We ran HSE06 on orthorhombic VTiW2O8 [Immm] ((001) in-plane biaxial strain of -2.4%) (remark: not the ground state) and found that its maximum site-projected spin moment is 1.461 μB. We ran r2SCAN on tetragonal AlIn2P2Sb [I-4m2] and found that its calculated minimum direct energy gap is 0.800 eV.